- Hf2Cd (No. 139): DFT-r2SCAN lowest q = 0 optical phonon frequency ν_opt (minus sign if imaginary) 85.46 cm^-1
- GaAlPSb (R3m): DFT-r2SCAN lowest q = 0 optical phonon frequency ν_opt (minus sign if imaginary) 77.12 cm^-1